Within r²SCAN+rVV10, the reaction O-Zr(C5H5)(NMe2)2* + H2O2 → O-Zr(C5H5)(NMe2)(OOH)* + HNMe2 (co-reactant's ligand exchange; following O-H* + ZrCp(NMe2)3 → O-Zr(C5H5)(NMe2)2* + HNMe2; the grafted Zr is bonded to one O of the surface) on (101) surface of α-cristobalite SiO$_2$ with 4.9 Q³ silanols per nm² (simulation box cross-sectional area: 1.63 nm2) (remark: not checked against measurements) is found to have an E(pre-reaction complex) − E(surface) − E(gas-phase reactant) of -0.54 eV, a ΔE$_{rxn}$ (separated reactants → separated products) of -0.71 eV, an energy of the separated products relative to the separated reactants for the best site identified of -1.00 eV, a reaction energy from isolated reactants to adsorbed products (before desorption) of -1.42 eV and a gaseous product desorption energy of 0.71 eV. Within r²SCAN+rVV10, the etch step (*N)2(*NH)SiCl + H2O(g) → (*N)2(*NH)Si(OH) + HCl(g) (H2O replacing Cl) on β-Si$_3$N$_4$(0001) (NH$_2$: 6.0 nm⁻², NH: 6.0 nm⁻²) (simulation box with 1.50 nm² in-plane area) (remark: not checked against measurements) is found to have an E$_{ads}$ = E(surface + reactant) − E(surface) − E(reactant) of -0.44 eV, a ΔE (separated reactants → separated products) of 0.02 eV, an overall reaction energy at the best site identified (reactants and products both separated) of -0.31 eV and a reaction energy from separated reactants to adsorbed products of -0.29 eV.